Simulation summary

With PBEsol on HSE06 geometries, we obtain for the complex formed by a Ge atom occupying a Si lattice site and a missing Si atom in beta-silicon nitride (charge -1, spin 1/2, about C1 symmetry, nucleus: Si with 4 N at 1.69 to 1.75 Å, 1.69 Å from the atom with the most spin) a net spin on the atom (in its Voronoi cell) of 0.001 electrons.

With HSE06 on r2SCAN geometries, we obtain for an O atom (bonded to 1 In and 3 Zn; 3.54 Å from the defect) at interstitial H (charge -1; as a hydroxyl; nearest metals Zn at 2.3 Å, In at 2.4 Å, Zn at 2.4 Å, Zn at 2.5 Å and Zn at 2.8 Å) in am-InGaZnO4 (remark: such values missed their lab check; a learned potential made the glass; it may ionize in a larger cell; metals trap two of the electrons, and in HSE06 such forms are almost never as stable as charge +1; includes a lasting rearrangement of the glass) a quadrupole coupling C_Q of ¹⁷O of -2.97 MHz.

Calculations on a surface Ti atom (bonded to H and 7 Si, and to C and Al of the adsorbate; 0.1 Å above the adsorbate-free surface's top heavy atom) beside intact adsorbed AlMe2Cl on bare C54-TiSi2(001) (coverage 0.64 per nm²) with r2SCAN+rVV10 (remark: the thin slab distorts; the surface is metastable, as it has a lower form; at best metastable, as a reacted form is lower) yield a bond length Ti-H of 2.15 Å, a shortest bond length Ti-Si of 2.57 Å, a longest bond length Ti-Si of 2.91 Å, a bond length Ti-C (to the adsorbate) of 2.48 Å and a bond length Ti-Al (to the adsorbate) of 2.95 Å.

Calculations on slip by 1/6[-1-12] on (111) in HfC [Fm-3m] with PBEsol on r2SCAN geometries (remark: not checked against measurements; this path leads to another fault) yield a unstable stacking fault energy (also relaxed sideways) of 2915 mJ/m².

Calculations on the gas-phase dissociation Zn(NEtMe) → Zn + NEtMe with ωB97M-V//ωB97X-D3(BJ) (remark: not checked against measurements) yield a bond dissociation energy at 0 K of 0.34 eV.

With PBE0-D3(BJ), we obtain for gaseous InMe2(NCO) a In-C distance (centre to ligand) of 2.130 Å, a In-N distance (centre to ligand) of 2.075 Å, an intrinsic atomic orbital charge on the central In of 1.11 e and a Bader charge on the central In of 1.39 e.

With GGA-PBEsol, we obtain for (B, Ta) co-doped TiO2 in the α-PbO2 structure (1 B and 1 Ta on Ti sites per 8 f.u.) (lowest arrangement found, stress-free) (remark: the same calculation in r2SCAN+rVV10 missed its lab check; these methods wrongly put other TiO2 phases below rutile; the α-PbO2-type cell's phonons weren't tested) an energy relative to the rutile phase of 5.5 meV per formula unit.

With HSE06 (relaxed in HSE06) + transition-state theory with r2SCAN prefactors, we obtain for H_O (one H on an O site) in amorphous In-Ga-Zn oxide with In:Ga:Zn = 3:2:1 (mean over sites) (remark: a learned potential made the glass; not checked against measurements; in r2SCAN it would probably ionise first at some sites) a log10 of the lowest-barrier hop's rate per second (charge +1, from H on metal to a hydroxyl, at 100 °C) of -2.9, a log10 of the lowest-barrier hop's rate per second (charge +1, from H on metal to a hydroxyl, at 250 °C) of 1.6 and a log10 of the lowest-barrier hop's rate per second (charge +1, from H on metal to a hydroxyl, at 400 °C) of 4.2.

With r2SCAN ΔSCF on r2SCAN+rVV10 geometries, we obtain for a surface O atom (bonded to Hf, and to Hf of the adsorbate; accepting an H bond from O; level with the adsorbate-free surface's top heavy atom) beside the adsorbed product of the step O-Hf(C5H5)(NMe2)2* + O3 → O-Hf(C5H5)(NMe2)(NMeCH2-OOOH)* (earlier: HfCp(NMe2)3 binds at O-H and loses NMe2 as HNMe2) on hydroxylated m-HfO2(-111) with terminal and bridging OH coverages of 2.3 and 2.3 nm⁻² (coverage 0.76 per nm²) (remark: its lab check passed, but had no case like this; the product may have lower forms) a core-level O 1s binding energy (from the vacuum level of the adsorbate-free surface, calibrated to one measured line) of 534.72 eV, a core-level O 1s binding-energy shift (relative to the substrate's own line) of -0.48 eV, an initial-state part of the O 1s shift (relative to the substrate's own line) of -0.47 eV and a final-state (screening) part of the O 1s shift (relative to the substrate's own line) of -0.01 eV.

With ωB97M-V//ωB97X-D3(BJ), we obtain for the gas-phase dissociation IrOBr2⁺ → IrOBr⁺ + Br (remark: not checked against measurements) a dissociation energy at 0 K of 2.83 eV.

With LAK on r2SCAN geometries, we obtain for an In atom (neighbours O at 2.06, 2.07, 2.13, 2.24 and 2.26 Å; nearest metal Zn at 3.00 Å; 4.82 Å from the defect) at an O vacancy (charge +1; the missing O was bonded to 2 In and 2 Zn; nearest metals In at 2.0 Å, Zn at 2.0 Å, In at 2.5 Å, Zn at 2.7 Å and Zn at 3.1 Å) in a-InGaZnO (In:Ga:Zn = 5:1:6) (remark: not checked against measurements; a learned potential made the glass; it may ionize in a larger cell; the isotropic part lacks core polarization; this form is never the stable one in HSE06) an isotropic ¹¹⁵In hyperfine coupling of 166 MHz, a principal ¹¹⁵In hyperfine value (smallest in size) of 163 MHz, a principal ¹¹⁵In hyperfine value (middle in size) of 164 MHz and a principal ¹¹⁵In hyperfine value (largest in size) of 172 MHz.

Calculations on supported Ru_5 cluster on bare β-phase Mo2N(001) (unreacted with the surface) with RPBE (remark: the same calculation in r2SCAN+rVV10 missed its lab check) yield an energy of the heaped or upright form less the flat-lying form of -0.07 eV.

With r2SCAN+rVV10, we obtain for a 3-atom Rh cluster on TiN(111) terminated by a complete O layer at the positions of the next N layer (lowest heaped or upright form) (remark: an idealized termination) a shortest Rh-Rh distance within the cluster of 2.29 Å, a shortest distance to a surface O atom of 2.11 Å, a net Bader charge on the cluster of 0.82 e, a net Hirshfeld spin moment on the cluster of 5.7 μB and an adhesion energy against the free cluster frozen in this shape (positive if bound) of 2.60 eV.

Calculations on Al/Sc-terminated Al3Sc(111) with adsorbed Al(C2H5)3Br with optB88-vdW//rev-vdW-DF2 (remark: the same calculation in rev-vdW-DF2 missed its lab check) yield a formation energy (against Al(s), HBr(g), CH4(g) and H2(g)) of 1.16 eV.

Calculations on a Ga atom (neighbours O at 1.82, 1.84 and 1.91 Å; H at 1.62 Å; nearest metal Zn at 3.03 Å; 1.62 Å from the defect) at an O vacancy holding one H (charge 0; as H on metal; the missing O was bonded to 3 Ga; nearest metals Ga at 1.7 Å, Ga at 2.2 Å, Ga at 2.3 Å, Zn at 3.2 Å and Ga at 3.5 Å) in a-GaZnO (Ga:Zn = 5:1) with HSE06 on r2SCAN geometries (remark: not checked against measurements; a learned potential made the glass; this method's Ga and In couplings were 30 to 70% too small in two measured radicals; the isotropic part lacks core polarization; this form is never the stable one in HSE06) yield an isotropic ⁶⁹Ga hyperfine coupling of 786 MHz, a principal ⁶⁹Ga hyperfine value (smallest in size) of 756 MHz, a principal ⁶⁹Ga hyperfine value (middle in size) of 757 MHz and a principal ⁶⁹Ga hyperfine value (largest in size) of 845 MHz.

Calculations on the bond-cleaving attack of F⁻ in water on the Ta–N bond of TaO(OH)2-NHTaO(OH)2 (a model cluster for an oxidized Ta nitride surface) (3 further explicit waters, etchant at 1 mol/L, a path on which the metal first binds the new group) with ωB97M-V/SMD//B3LYP-D4 (remark: this method missed its lab check; the change with temperature is unreliable; the metal has fewer neighbors than in many solids, so may react far more easily than its film; the metal may hold too few waters; ωB97M-V's barriers on metals are below measured ones; forms with a further bridge, which can be much lower, were left out) yield a Gibbs energy barrier at 80 °C (largest rise from the reactants or any minimum reached first) of 50.3 kJ/mol and a log10 of the Eyring rate per bond in s⁻¹ (80 °C, 1 mol/L of etchant) of 5.4.

With rev-vdW-DF2, we obtain for SiH4 adsorbed at the (011) face of PtSi with Si termination (axis convention b < a < c) a Si-H bond length within the adsorbate of 1.49 Å.

Calculations on the gas-phase adduct of MoCl4 with CH3OH preceding protonolysis to Mo(CH3O)Cl3 and HCl (triplet) with ωB97M-V//ωB97X-D3(BJ) (remark: not checked against measurements) yield an enthalpy at 298 K relative to the separated reactants of -78.6 kJ/mol.

Calculations on (MeCp)Ir(COD)/O3 thermal ALD of Ir on Ir(111) with an extra H2 step at the end of every cycle (doses: 10 Pa for 2 s then 100 Pa for 10 s then 100 Pa for 10 s, with 5 s purges, cod: 1,5-cyclooctadiene) with a mean-field microkinetic model on optB88-vdW//rev-vdW-DF2 (worse than guessing on published processes) (remark: this model missed its lab check; the model has no sink for the precursor's carbon, so any that stays limits growth; no growth of Ir, with solid C favoured; that may be false, as this functional puts deposition too far uphill) yield a net Ir growth per cycle (100 °C) of 0.00 atoms/nm².

With HSE06+rVV10 on r2SCAN+rVV10 geometries, we obtain for a single Na adatom on free-standing monolayer h-BN with a six-atom ring vacancy (where it lands, in a periodic sheet of 66 atoms) a highest filled level relative to the vacuum (on the atom's side) of -4.72 eV and a lowest empty level relative to the vacuum (on the atom's side) of -2.59 eV.

With r2SCAN+rVV10//rev-vdW-DF2, we obtain for CCCCC* → CCC* + C2* on Ru/Si-terminated RuSi(110) with the CsCl structure (remark: not checked against measurements) a reaction energy (each species adsorbed separately) of 0.29 eV.

With r2SCAN ΔSCF, we obtain for the complex formed by a N atom occupying an As lattice site and a Si atom occupying an As lattice site in zinc-blende gallium(III) arsenide [F-43m] (charge -1, atom: Ga with 1 N at 2.10 Å, 1 Si at 2.42 Å and 2 As at 2.54 Å, 2.1 Å from the defect) (remark: such values missed their lab check, which had only other elements; one k-point can split like atoms by about 0.3 eV) a core-level Ga 2p binding-energy shift (relative to the perfect crystal) of -0.29 eV, an initial-state part of the Ga 2p shift (relative to the perfect crystal) of -0.38 eV and a final-state (screening) part of the Ga 2p shift (relative to the perfect crystal) of 0.09 eV.

Calculations on the etch step CH3F(g) → CH3 (on 3 Co) + F (on 3 Co) (CH3F breaking its C-F bond) on clean Co(0001) (0.84 nm² cell) with transition-state theory on rev-vdW-DF2//r2SCAN+rVV10 (remark: not checked against measurements) yield a log10 of the rate of crossing the barrier in s⁻¹ (from the gas at 1 Torr, per free site, 25 °C) of -9.7, a log10 of the rate of crossing the barrier in s⁻¹ (from the gas at 1 Torr, per free site, 250 °C) of -3.8, a log10 of the rate of crossing the barrier in s⁻¹ (from the gas at 1 Torr, per free site, 600 °C) of -0.4, a log10 of the rate constant of crossing the barrier in s⁻¹ (from the adsorbed state, 25 °C) of -2.7 and a log10 of the rate constant of crossing the barrier in s⁻¹ (from the adsorbed state, 250 °C) of 4.2.

With r2SCAN meta-GGA, we obtain for a C dangling bond (backed by three Si) near the interface of SiO2 on the polar faces of 4H-SiC (model 3) (0.8 Å into the 4H-SiC from interface 2, the C face, (000-1), of 4H-SiC against SiO2, total charge 0, reaction: C-H → bare C + H in a nearby bond) (remark: one path at one site in one model; the bonds that change differ from those named; only H's modes are counted; the same calculation in HSE06 missed its lab check) a zero-point correction to the forward barrier (with hydrogen) of -0.145 eV, a zero-point correction to the forward barrier (with deuterium) of -0.103 eV, a zero-point correction to the reverse barrier (with hydrogen) of -0.128 eV, a zero-point correction to the reverse barrier (with deuterium) of -0.091 eV, a zero-point correction to the reaction energy (with hydrogen) of -0.017 eV and a zero-point correction to the reaction energy (with deuterium) of -0.012 eV.

Calculations on polar orthorhombic (Pca21) Hf0.5Zr0.5O2 with La on 6.25% of the cation sites and compensating vacancies on 1.56% of the O sites ((111) film at -2% biaxial strain, one quasi-random Hf15Zr15La2O63 cell, uniform polarization reversal through the tetragonal structure) with r2SCAN+rVV10 (remark: this method missed its lab check; real films switch at far lower fields) yield an intrinsic coercive field from the path's steepest slope (forward) of 6.9 MV/cm and an intrinsic coercive field from the path's steepest slope (backward) of 4.1 MV/cm.

With GGA-PBEsol, we obtain for anatase-phase TiO2 with 2 Lu substituted for Ti and 1 O atom removed in a cell of 16 formula units (lowest arrangement found, stress-free, space group P1, the ideal anatase cell's axes a ≤ b) (remark: not checked against measurements; functionals disagree on whether it's polar; the cell is polar, so this may be a frozen ferroelectric's response; includes local shifts around the defects) an ionic polarization from formal charges of 2.1 μC/cm².

With harmonic transition-state theory on optB88-vdW//rev-vdW-DF2, we obtain for the reaction MoO(C6H6)* → Mo(C6H6)* + O* on Mo(110) (remark: the same calculation in rev-vdW-DF2 missed its lab check on barriers; the saddle has no imaginary mode on a rigid slab; the barrier may be too low, as DFT didn't follow the whole path) a log10 of the forward rate constant in s⁻¹ (200 °C) of 4.0, a log10 of the forward rate constant in s⁻¹ (300 °C) of 5.5, a log10 of the forward rate constant in s⁻¹ (400 °C) of 6.6 and a log10 of the backward rate constant in s⁻¹ (300 °C, per site at unit coverages) of 3.7.

Calculations on Re on Mo's site in free-standing monolayer 2H-MoSe2 with HSE06 hybrid DFT (remark: such values missed their lab check) yield a transition level above valence band (+1/0) of 1.25 eV, a transition level below conduction band (+1/0) of 0.73 eV, a transition level relative to the vacuum level (+1/0) of -4.48 eV, a transition level above valence band (0/-1) of 2.01 eV, a transition level below conduction band (0/-1) of -0.03 eV and a transition level relative to the vacuum level (0/-1) of -3.71 eV.

Calculations on the gas-phase reaction Al(iPr-amd)(C2H5)2 → Al(CH3CH(CH3)NC(CH3)NCHCH3)(C2H5)2 + CH3 (iPr-amd: N,N'-diisopropylacetamidinate) with r2SCAN+rVV10//PBE0-D3(BJ) (remark: not checked against measurements) yield a reaction enthalpy at 298 K of 283.1 kJ/mol.

With r2SCAN meta-GGA, we obtain for oxygen vacancy near the a-HfO2/a-InGaZn4O7 interface (1.8 Å into the amorphous InGaZn4O7 from interface 1, total charge 0, reaction: the O vacancy + H2 → 2 H on its cations) (remark: one path at one site in one model; not checked against measurements) an energy of the final state relative to the neutral site alone and H2 in the gas of 0.27 eV.

With r2SCAN with HSE06 band edges, we obtain for a Cr interstitial defect in tetragonal lead titanium oxide [P4mm] (in the growth that favours it most, with chemical potentials relative to the elements of -2.1 eV for Cr) (remark: a lower state may be missing; an unsure finite-size correction; not checked against measurements) a formation energy with Fermi level at valence band top (charge +5) of -2.46 eV and a formation energy with Fermi level at valence band top (charge +4) of -2.33 eV.

With transition-state theory on HSE06-D3(BJ)//r2SCAN+rVV10, we obtain for the reaction O-H* + Ge2H6 → O-GeH3* + GeH4 on a-Si2N2O with mixed termination (1.7 NH2 + 3.4 OH + 3.4 NH per nm²) (1.18 nm² cell, gas at 10 Pa) (remark: r2SCAN+rVV10 missed its lab check on sticking probabilities; a lower path may exist; its edge-sharing tetrahedra may be unusually reactive; one patch of a glass that a learned potential made; the saddle may be that of another motion; the slab has a lower form; with estimated vibrations) a log10 of the net rate per site in s⁻¹, ignoring competing reactions (150 °C) of -14.9, a log10 of the net rate per site in s⁻¹, ignoring competing reactions (250 °C) of -12.1, a log10 of the net rate per site in s⁻¹, ignoring competing reactions (350 °C) of -10.2 and a log10 of the net rate per site in s⁻¹, ignoring competing reactions (450 °C) of -8.8.